When KBaP (F-43m) is calculated with vdW-DF-cx, the mean atomic volume is 36.0 A^3/atom.
We ran DFT-HSE06 on Au8CuAgIn2 (Pmma) (2 + 2 superlattice) and found that its mean atomic volume is 17.8 A^3/atom.